Computed values

| Formula | Symmetry | System | Theory | Remark | Result |
|---|---|---|---|---|---|
| BaPd2Al3 | Cmcm | gold replacing palladium, 1 in 8 | DFT (r2SCAN) | - | ΔE_sub 0.51 eV |
| Ca2Cu4ZnGe3 | P-4m2 | aluminum replacing zinc, 1 in 4 | vdW-DF2 | - | mean density of states in a window of roughly ±0.4 eV centred on EF 0.398 states/eV per atom |
| Bi2Se2Te | R3m | 2D form, 3 layers | PBEsol+D3 | doubtful | electron affinity 4.61 eV |
| ScAg8 | I4/mmm | - | DFT-PBEsol | - | mean density of states in a window of roughly ±0.2 eV centred on EF 0.445 states/eV per atom |
| WPt2Ni2 | C2/m | (001) surface plane, 8.6 Å film | optB88-vdW | - | theoretical energy gap 0.00 eV |
| TaNb4Si3 | I4/mcm | (100) surface plane, 10.0 Å film | DFT (r2SCAN) | - | mean density of states in a window of roughly ±0.2 eV centred on EF 0.741 states/eV per atom |
| Ti3FeIr2 | P4/mmm | (101) surface, 14.0 Å film | DFT (r2SCAN) | - | surface energy per unit area 2.73 J/m2 |
| Zr4CuP | P4/mcc | - | WC | - | mean density of states in a window of roughly ±0.4 eV centred on EF 0.934 states/eV per atom |